* ZnCd3TeSe3 in Cm: Stillinger-Weber (force field) polycrystalline shear modulus in the Voigt-Reuss-Hill approximation 28.93 GPa, E_VRH 73.89 GPa, highest Γ-point phonon frequency of the simulation cell 297.5 cm-1, mixing enthalpy with respect to I-42m Cd3ZnTe4 and I-42m Cd3ZnSe4 10.17 meV per atom, Poisson's ratio (Hill) 0.277, polycrystalline longitudinal sound velocity 4.051 km/s